First-principles data

Ru₃Al₂B₂ (No. 65), relaxed using the r2SCAN functional, c the shortest axis and b the longest by r2SCAN + spin-orbit coupling + Boltzmann transport with a constant mean free path (remark: the same calculation in r2SCAN missed its lab check) → single-band carrier concentration at 295 K from the absolute value of the mean RH 13.5 ×10²² cm⁻³, μH/λ at 295 K (mean free path λ in nm) 0.313 cm²/Vs
HfGa (No. 57), r²SCAN geometry, cell setting with c < b < a by r2SCAN + Boltzmann transport with a constant mean free path (remark: this method missed its lab check; so anisotropic that a polycrystal's value can lie far from the mean) → single-band carrier concentration at 295 K from the absolute value of the mean RH 1.38 ×10²² cm⁻³, μH/λ at 295 K (mean free path λ in nm) 1.52 cm²/Vs
Nb₃B₃C (No. 63), relaxed using the r2SCAN functional, c the shortest axis and b the longest by r2SCAN + Boltzmann transport with a constant mean free path (remark: this method missed its lab check; so anisotropic that a polycrystal's value can lie far from the mean) → single-band carrier concentration at 295 K from the absolute value of the mean RH 1.61 ×10²² cm⁻³, μH/λ at 295 K (mean free path λ in nm) 2.33 cm²/Vs
YPdSn (Pnma), r2SCAN structure, axes b < a < c by PBEsol + Boltzmann transport with a constant mean free path (remark: the same calculation in r2SCAN missed its lab check) → single-band carrier concentration at 295 K from the absolute value of the mean RH 2.09 ×10²² cm⁻³, μH/λ at 295 K (mean free path λ in nm) 1.60 cm²/Vs
WGe₂ (No. 62), r2SCAN cell and atomic positions, with c > a > b by r2SCAN + Boltzmann transport with a constant mean free path (remark: this method missed its lab check; the bands' parts of the mean Hall coefficient nearly cancel, so unequal scattering could change even its sign) → single-band carrier concentration at 295 K from the absolute value of the mean RH 0.767 ×10²² cm⁻³, μH/λ at 295 K (mean free path λ in nm) 1.13 cm²/Vs
Ba (Cmcm), r2SCAN structure, axes a < c < b by r2SCAN + Boltzmann transport with a constant mean free path (remark: this method missed its lab check; the structure isn't fully relaxed; the lattice has imaginary phonons at 295 K in one or more functionals) → single-band carrier concentration at 295 K from the absolute value of the mean RH 0.542 ×10²² cm⁻³, μH/λ at 295 K (mean free path λ in nm) 3.54 cm²/Vs
LuCuAs2 (P4/nmm), r2SCAN structure by HSE06 + Boltzmann transport with a constant mean free path (remark: the same calculation in r2SCAN missed its lab check; the mean Hall coefficient's sign depends on the scattering that is assumed; so anisotropic that a polycrystal's value can lie far from the mean; numerically unsure, as it hardly conducts in one direction) → single-band carrier concentration at 295 K from the absolute value of the mean RH 12.1 ×10²² cm⁻³
Zr₃Cu₄Si₆ (No. 139), DFT-r2SCAN optimised crystal structure by r2SCAN + Boltzmann transport with a constant mean free path (remark: this method missed its lab check; so anisotropic that a polycrystal's value can lie far from the mean) → single-band carrier concentration at 295 K from the absolute value of the mean RH 1.75 ×10²² cm⁻³, μH/λ at 295 K (mean free path λ in nm) 1.48 cm²/Vs
La₇Pd₃ (No. 186), DFT-r2SCAN optimised crystal structure by HSE06 + Boltzmann transport with a constant mean free path (remark: the same calculation in r2SCAN missed its lab check) → single-band carrier concentration at 295 K from the absolute value of the mean RH 1.73 ×10²² cm⁻³, μH/λ at 295 K (mean free path λ in nm) 1.11 cm²/Vs
La₃Cu₄P₄O₂ (No. 139), DFT-r2SCAN optimised crystal structure by PBEsol + Boltzmann transport with a constant mean free path (remark: the same calculation in r2SCAN missed its lab check; may not be converged; so anisotropic that a polycrystal's value can lie far from the mean) → single-band carrier concentration at 295 K from the absolute value of the mean RH 0.639 ×10²² cm⁻³, μH/λ at 295 K (mean free path λ in nm) 3.08 cm²/Vs
B11 ZrAg (No. 129), DFT-r2SCAN optimised crystal structure by LAK + Boltzmann transport with a constant mean free path (remark: the same calculation in r2SCAN missed its lab check) → single-band carrier concentration at 295 K from the absolute value of the mean RH 6.19 ×10²² cm⁻³, μH/λ at 295 K (mean free path λ in nm) 0.741 cm²/Vs
alpha-Nb₂C (No. 62), r2SCAN-optimized geometry with lattice parameters b < c < a by r2SCAN + spin-orbit coupling + Boltzmann transport with a constant mean free path (remark: the same calculation in r2SCAN missed its lab check) → single-band carrier concentration at 295 K from the absolute value of the mean RH 0.359 ×10²² cm⁻³, μH/λ at 295 K (mean free path λ in nm) 4.25 cm²/Vs
C14 MgIr₂, DFT-r2SCAN optimised crystal structure by r2SCAN + spin-orbit coupling + Boltzmann transport with a constant mean free path (remark: the same calculation in r2SCAN missed its lab check) → single-band carrier concentration at 295 K from the absolute value of the mean RH 4.36 ×10²² cm⁻³, μH/λ at 295 K (mean free path λ in nm) 1.04 cm²/Vs
YPdPb (No. 189), DFT-r2SCAN optimised crystal structure by r2SCAN + Boltzmann transport with a constant mean free path (remark: this method missed its lab check; so anisotropic that a polycrystal's value can lie far from the mean) → single-band carrier concentration at 295 K from the absolute value of the mean RH 0.707 ×10²² cm⁻³, μH/λ at 295 K (mean free path λ in nm) 3.35 cm²/Vs
Ca3Au4 (R-3), r2SCAN structure by HSE06 + Boltzmann transport with a constant mean free path (remark: the same calculation in r2SCAN missed its lab check) → single-band carrier concentration at 295 K from the absolute value of the mean RH 3.40 ×10²² cm⁻³, μH/λ at 295 K (mean free path λ in nm) 0.788 cm²/Vs
Sc5Si3 (P63/mcm), r2SCAN structure by PBEsol + Boltzmann transport with a constant mean free path (remark: the same calculation in r2SCAN missed its lab check) → single-band carrier concentration at 295 K from the absolute value of the mean RH 1.07 ×10²² cm⁻³, μH/λ at 295 K (mean free path λ in nm) 1.96 cm²/Vs
CaHg₂ (No. 191), DFT-r2SCAN optimised crystal structure by PBEsol + Boltzmann transport with a constant mean free path (remark: the same calculation in r2SCAN missed its lab check) → single-band carrier concentration at 295 K from the absolute value of the mean RH 2.50 ×10²² cm⁻³, μH/λ at 295 K (mean free path λ in nm) 1.63 cm²/Vs
Ti₂Cd (No. 139), DFT-r2SCAN optimised crystal structure by LAK + Boltzmann transport with a constant mean free path (remark: the same calculation in r2SCAN missed its lab check) → single-band carrier concentration at 295 K from the absolute value of the mean RH 1.66 ×10²² cm⁻³, μH/λ at 295 K (mean free path λ in nm) 1.77 cm²/Vs
LiNi₂P₂ (No. 139), DFT-r2SCAN optimised crystal structure by r2SCAN + Boltzmann transport with a constant mean free path (remark: this method missed its lab check) → single-band carrier concentration at 295 K from the absolute value of the mean RH 5.35 ×10²² cm⁻³, μH/λ at 295 K (mean free path λ in nm) 1.03 cm²/Vs
Y₃Tl₅ (No. 63), r2SCAN cell and atomic positions, with c > a > b by HSE06 + Boltzmann transport with a constant mean free path (remark: the same calculation in r2SCAN missed its lab check) → single-band carrier concentration at 295 K from the absolute value of the mean RH 2.20 ×10²² cm⁻³, μH/λ at 295 K (mean free path λ in nm) 1.20 cm²/Vs
Pd₈In₂Se (No. 123), DFT-r2SCAN optimised crystal structure by HSE06 + Boltzmann transport with a constant mean free path (remark: the same calculation in r2SCAN missed its lab check) → single-band carrier concentration at 295 K from the absolute value of the mean RH 1.42 ×10²² cm⁻³, μH/λ at 295 K (mean free path λ in nm) 1.67 cm²/Vs
tetra-auricupride (CuAu), DFT-r2SCAN optimised crystal structure by PBEsol + Boltzmann transport with a constant mean free path (remark: the same calculation in r2SCAN missed its lab check; the lattice has imaginary phonons at 295 K in one or more functionals) → single-band carrier concentration at 295 K from the absolute value of the mean RH 11.3 ×10²² cm⁻³, μH/λ at 295 K (mean free path λ in nm) 0.687 cm²/Vs
YZn3 (Pnma), r2SCAN structure, axes b < a < c by r2SCAN + Boltzmann transport with a constant mean free path (remark: this method missed its lab check) → single-band carrier concentration at 295 K from the absolute value of the mean RH 1.89 ×10²² cm⁻³, μH/λ at 295 K (mean free path λ in nm) 1.89 cm²/Vs
ScPtIn (No. 189), DFT-r2SCAN optimised crystal structure by r2SCAN + spin-orbit coupling + Boltzmann transport with a constant mean free path (remark: the same calculation in r2SCAN missed its lab check; so anisotropic that a polycrystal's value can lie far from the mean) → single-band carrier concentration at 295 K from the absolute value of the mean RH 1.26 ×10²² cm⁻³, μH/λ at 295 K (mean free path λ in nm) 2.78 cm²/Vs